According to HSE06-D3(BJ)//r2SCAN+rVV10, the ligand transfer O* + PF5 → O-PF4* + F*, which hands F to a top Mg atom (originally bonded to 5 O) on bare MgO(100) (1.41 nm² cell) (remark: not checked against measurements; a halogen has also taken the site of a surface O) has a reaction energy from the separated reactants to the product, at the best site found of -2.59 eV.